GGA-PBEsol gives wurtzite magnesium sulphide (space group P6_3mc, no. 186) ((0001)-plane biaxial strain: -1.6%) a static k value of 7. Measurements on unstrained MgS (rock salt, Fm-3m) find a static permittivity of 11.